formula	symmetry	case	theory	result
BaSrMg<sub>2</sub>Si<sub>2</sub>	P4mm, tetragonal	Sb substituting for Si (Sb<sub>Si</sub>) (site 2 of 2), 1 in 16	r²SCAN	a 4.615 Å; cell length c 7.699 Å; average distance from the dopant site to its 4 nearest neighbors 2.978 Å; change in cell volume per atom 0.722 %
ordered Ge<sub>1.5</sub>Si<sub>2.5</sub>C<sub>3</sub>	P1, triclinic	-	r²SCAN+SOC	density of states within about 0.4 eV of the Fermi energy 0.102 states/eV per atom